First-principles data

A Ga atom (bonded to 4 O; 3.52 Å from the defect) at an O vacancy (charge 0; the missing O was bonded to 1 Ga and 2 Zn; nearest metals Zn at 1.8 Å, Zn at 2.4 Å, Ga at 3.5 Å, Zn at 3.6 Å and Zn at 3.6 Å) in amorphous InGaZnO₄ was studied in DFT-r2SCAN (remark: not checked against measurements; a learned potential made the glass; it may ionize in a larger cell; includes a lasting rearrangement of the glass; with the core hole its sign may differ), where its Ga 1s binding energy shift in the initial-state approximation, relative to the Ga mean in the pristine film equals -0.38 eV and its Ga 1s BE shift (initial state only, same atom, defective minus pristine) equals -0.24 eV.